The (110) surface of beta-PbO2 (P42/mnm) (7.1 Å film) was studied in HSE, where its calculated minimum vertical band gap equals 1.339 eV. GaYO3 (C2/c) was studied in HSE, where its a-axis length equals 10.11 Å, its lattice parameter b equals 9.532 Å and its cell length c equals 5.654 Å. A neutral Se-on-Te antisite (site 2 of 3) in Pb7SeTe6 (P-1) (28-atom cell) was studied in r²SCAN, where its average outward displacement of the defect's nearest neighbors equals -0.102 Å and its maximum host-atom displacement equals 0.138 Å. Within GGA-PBEsol, NiPdCo4 (Amm2) is found to have a min. optical phonon freq. at Γ (imag. as negative) of 104.2 cm^-1.